Compound	Space group	System	Theory	Remark	Substitutional energy [eV]
trigonal ordered CuGa₀.₅Al₀.₅O₂	P-3m1, No. 164	Si on the Ga site, site fraction 1/4	revPBE	doubtful: it includes the strain energy of another functional's geometry	-0.46
trigonal ordered W₀.₅Mo₀.₅SeTe	P3m1, No. 156	Ta on the W site, biaxial ε∥ = +2.25% on (0001), doping level 1/4	rev-vdW-DF2	-	-0.82
trigonal ordered Sn₀.₃₇₅Si₀.₁₂₅Ge₀.₅	P3m1, No. 156	Sb on the Si site, site fraction 1/4	r²SCAN	doubtful: it includes the strain energy of another functional's geometry	0.03
rock salt SrO	-	P on the O site, site fraction 1/16	MACE-MPA-0 (machine-learned potential)	-	6.26
triclinic Sb₂SeTe₂	P1, No. 1	As on the Te site (site 2 of 4), site fraction 1/12	PET-MAD-S 1.6 (machine-learned potential)	doubtful: it includes the strain energy of another functional's geometry	0.65
zinc blende AlP	-	Hg on the Al site, site fraction 1/16	LAK	doubtful: it includes the strain energy of another functional's geometry	3.52
SnPtSSe3	P3m1	Sb substituting for Se (site 1 of 3), 1 in 12	r²SCAN+D3(BJ)-ATM	doubtful: it includes the strain energy of another functional's geometry	0.64
ScBiSb₂Se₆	-	Cd on the Sc site in a sheet, site fraction 1/4	DFT-LDA	doubtful: it includes the strain energy of another functional's geometry	3.73
trigonal MoSTe	P-3m1, No. 164	Se on the Te site, site fraction 1/8	PBE+D3(BJ)	-	-0.77
rhombohedral ordered In₀.₅Al₀.₅P₀.₅As₀.₅	R3m, No. 160	Zn on the In site, site fraction 1/7	GGA-PBEsol	-	0.69
alpha-Si₃N₄	P31c, No. 159	Ce on the Si site (site 2 of 2), site fraction 1/12	GGA-PBE	doubtful	2.32
Li2Cu2SeTe	P4mm	As substituting for Te, 1 in 4	r²SCAN	-	0.38
orthorhombic ordered Hf₀.₅Ti₀.₅O₂	P2₁2₁2, No. 18	Ta on the Hf site, site fraction 1/4	r²SCAN	doubtful: two programs disagree under PBEsol	2.52
Si2CGe	P63mc	B substituting for C, 1 in 8	GGA-PBE	-	-1.29
orthorhombic ordered Ta₀.₇₅Nb₀.₂₅S₂	Pmm2, No. 25	Cl on the S site (site 1 of 4), site fraction 1/16	PBE+D3(BJ)	-	-0.61
Ge3Si2C	P3m1	Al substituting for Si (next to 4 Ge), 1 in 8	LAK	doubtful: it includes the strain energy of another functional's geometry	0.50
In3GaP4	Amm2	Al substituting for Ga, 1 in 4	GGA-PBEsol	-	-0.40
2H-WS₂	P6₃/mmc, No. 194	Nb on the W site, site fraction 1/8	r²SCAN+rVV10	-	-0.87
GaS	R-3m	Cl substituting for S, under +2.4% of biaxial strain in the (0001) plane, 1 in 32	PBE+D3(BJ)	doubtful	1.09
monoclinic ordered Zr₀.₂Ti₀.₈N	C2/m, No. 12	Sn on the Ti site (site 2 of 2), site fraction 1/12	PET-OMat-S (machine-learned potential)	-	6.32
orthorhombic TiNb₂MoSi₈	C222, No. 21	Ge on the Si site (next to 1 Mo, 3 Nb, 9 Si and 1 Ti), site fraction 1/16	PET-OMat-S (machine-learned potential)	-	0.45
triclinic GeSi₅	P-1, No. 2	C on the Ge site, site fraction 1/4	GGA-PBEsol	doubtful: it includes the strain energy of another functional's geometry	1.67
orthorhombic ordered Hf₀.₂₅Zr₀.₇₅O₂	Pmm2, No. 25	vanadium on the Zr site (site 2 of 2), site fraction 1/6	GGA-PBEsol	-	4.00
InAlN2	P3m1	Ga substituting for Al, 1 in 9	PET-OMat-S (machine-learned potential)	-	1.69
tetragonal NbC	I4/mmm, No. 139	Ti on the Nb site, biaxial ε∥ = -0.8% on (001), doping level 1/16	GGA-PBEsol	-	-0.72
orthorhombic ordered Sn₀.₃₁₂₅Ge₀.₆₈₇₅	Pmm2, No. 25	Sb on the Sn site (site 1 of 3), site fraction 1/10	GGA-PBEsol	doubtful	0.42
rock-salt TiN	Fm-3m	Nb substituting for Ti, 1 in 16	MACE-MPA-0 (machine-learned potential)	-	1.56
cubic Mg₃CTe	Pm-3m, No. 221	Bi on the Te site, site fraction 1/8	vdW-DF-cx	doubtful: it includes the strain energy of another functional's geometry	1.62
trigonal TaMoS₃Se	P3m1, No. 156	P on the S site (site 1 of 3), site fraction 1/12	vdW-DF-cx	doubtful: it includes the strain energy of another functional's geometry	2.30
trigonal ZrSnS₄	P3m1, No. 156	N on the S site (site 3 of 8), site fraction 1/24	PBE+D3(BJ)	-	2.95
cubic Si₄Ge₃C	P-43m, No. 215	P on the Si site, site fraction 1/16	PET-MAD-S 1.6 (machine-learned potential)	-	0.29
InGaNAs	I212121	Al substituting for In, 1 in 8	GGA-PBE	-	-1.17